Task: estimate the DFT (PBEsol) result for NiAu2AgIn [P3m1, trigonal].
Answer: calculated Eg 0.00 eV

Q: What does DFT (PBEsol) give for InTlAl3Sb5 [Imm2, orthorhombic] (remark: doubtful: the gap is so narrow that the bands may be inverted)?
A: The harmonic mean of the directional hole effective masses is 0.050 m0.

Task: estimate the DFT-LDA result for MgGa2 [P6/mmm, hexagonal].
Answer: calculated Eg 0.00 eV

Q: What does DFT (PBEsol) give for Y2Ir2Cd [Immm, orthorhombic]?
A: The electronic density of states near the Fermi level (within about 0.2 eV) is 0.632 states/eV per atom, the Hill-averaged shear modulus GH is 30.53 GPa, the Young's modulus (Voigt–Reuss–Hill average) is 84.41 GPa, the intraband plasma frequency ωp (isotropic average) is 3.387 eV, the ρ0λ averaged over transport directions is 16.42 10⁻¹⁶ Ω m² and the isotropic Poisson ratio (VRH) is 0.382.

Q: What does DFT (PBEsol) give for Gd2MnNi2 [Immm, orthorhombic] (remark: without LO-TO splitting)?
A: The highest phonon wavenumber at q = 0 (without LO–TO splitting) is 240 cm⁻¹.

Q: What does optPBE-vdW give for TaWMo2As4 [Amm2, orthorhombic]?
A: The electronic density of states near the Fermi level (within about 0.2 eV) is 0.415 states/eV per atom.

Q: What does r2SCAN meta-GGA give for In2Al2N3Sb [Cm, monoclinic]?
A: The average Sb-site bond length (4 nearest neighbors) is 2.617 Å.

Q: What does DFT (PBEsol) give for Ba2PbSrO4 [Cmmm, orthorhombic]?
A: The ΔHf is -2.24 eV atom⁻¹.

Q: What does BLYP give for RbLi2F3 [Immm, orthorhombic]?
A: The volume per atom is 13.2 Å³ per atom.

Task: estimate the r2SCAN meta-GGA result for Rh3Ni [P-6m2] (remark: not the ground state; doubtful).
Answer: bulk resistivity at room temperature 13.7 μΩ cm

Task: estimate the PET-OMAD-S (machine-learned potential) result for PbGe8Si3 [P3m1, trigonal].
Answer: volume per atom 23.3 Å³ per atom

Task: estimate the DFT-LDA result for Na2YScS4 [P2/m, monoclinic].
Answer: ΔHf -1.94 eV atom⁻¹

Q: What does PBEsol+U give for Nd2AuZnSi2 [P-6m2, hexagonal] (P = 2 GPa)?
A: The calculated Eg is 0.00 eV.

Q: What does TM give for NbZr2CN2 [Imm2, orthorhombic] (using the HfZr2CN2 cell parameters)?
A: The electronic density of states near the Fermi level (within about 0.2 eV) is 0.338 states/eV per atom.

Task: estimate the r2SCAN meta-GGA result for InAl3P4 [Pmm2].
Answer: volume per atom 21.7 Å³ per atom

Q: What does HSE06 hybrid DFT give for In2Al3P4As [R3m]?
A: The calculated Eg is 1.33 eV.

Q: What does r2SCAN meta-GGA give for CaPt5Bi6 [R32, rhombohedral]?
A: The ΔHf is -0.15 eV atom⁻¹.

Q: What does r2SCAN meta-GGA give for LiMgHgBi [F-43m, cubic] (remark: doubtful: the gap is so narrow that the bands may be inverted)?
A: The harmonic mean of the directional hole effective masses is 0.069 m0.

Task: estimate the r2SCAN meta-GGA result for CsLuS2 [P63/mmc].
Answer: minimum optical phonon frequency ω_min at the Γ point (imaginary modes negative) 35.30 cm⁻¹, average ε∞ 4.715, directionally averaged long-wavelength refractive index 2.171 and Δn (ne − no) -0.118

Q: What does DFT-LDA give for In2GaP3 [I-4m2, tetragonal] (P = 2 GPa)?
A: The calculated Eg is 0.92 eV.

Task: estimate the DFT (PBEsol) result for NbW4Mo [C2/m] (at 6 GPa) (remark: without LO-TO splitting).
Answer: highest phonon wavenumber at q = 0 (without LO–TO splitting) 281 cm⁻¹

Q: What does r2SCAN meta-GGA give for Pt2Rh [P-3m1]?
A: The electronic density of states near the Fermi level (within about 0.2 eV) is 1.777 states/eV per atom, the Fermi velocity averaged over the Fermi surface is 3.742 10⁵ m/s, the intraband plasma frequency ωp (isotropic average) is 8.050 eV, the intraband plasma energy for polarisation parallel to the basal plane is 8.166 eV, the ħω_p,c is 7.814 eV and the ρ0λ averaged over transport directions is 3.736 10⁻¹⁶ Ω m².

Q: What does DFT (PBEsol) give for Ta2MoPd [Fm-3m, cubic]?
A: The θD from the mean sound velocity is 286.3 K.

Task: estimate the optB86b-vdW result for V2MoIr [Fm-3m, cubic].
Answer: volume per atom 13.9 Å³ per atom